DFT results

[r2SCAN+rVV10] NiIBr (I4/m): largest atomic moment = 1.44 μB, magnetisation = 0.00 T, lead of parallel spins over the best other order = -55.9 meV per magnetic atom
[r2SCAN+U] iron(III) oxyfluoride (P4/mbm): largest atomic moment = 3.83 μB, magnetisation = 0.00 T, lead of parallel spins over the best other order = -264.9 meV per magnetic atom [experiment: FeOF (tetragonal, P42/mnm): ordered moment = 4.8 μB (for Fe, neutron diffraction)]
[r²SCAN] CuPdO2 (I4122): largest atomic moment = 0.59 μB, magnetisation = 0.00 T, lead of parallel spins over the best other order = -36.2 meV per magnetic atom
[PBE] KGdTe4 (P4/nbm): largest atomic moment = 6.93 μB, magnetisation = 0.00 T, lead of parallel spins over the best other order = -6 meV per magnetic atom
[r2SCAN+U+rVV10] BiMnO3 (C2/c): largest atomic moment = 3.41 μB, magnetisation = 0.76 T [experiment: saturation moment per atom = 0.72 μB (monoclinic perovskite); BiMnO3 (monoclinic perovskite, C2): ordered moment = 3.2 μB (for Mn, 20 K, neutron powder diffraction)]
[r2SCAN+U] FeMo2O7 (P-1): largest atomic moment = 3.47 μB, magnetisation = 0.00 T, lead of parallel spins over the best other order = -1 meV per magnetic atom
[r2SCAN+U] Mg2CrF6 (P2/m): largest atomic moment = 2.84 μB, magnetisation = 0.00 T, lead of parallel spins over the best other order = -174 meV per magnetic atom
[r2SCAN+U] Li2NiMn2O5 (Immm): largest atomic moment = 3.38 μB, magnetisation = 0.00 T, lead of parallel spins over the best other order = -67 meV per magnetic atom